Simulation summary

La2Rh4Si4ON (P4/mmm), 1 + 1 superlattice; SevenNet-l3i5 (machine-learned potential); enthalpy of formation -1.18 eV/atom
ScTiGa (P4/nmm); AM05 (remark: doubtful: the run may have ended in a false, metastable or unconverged electronic or spin state); net spin moment 0.00 μ_B/atom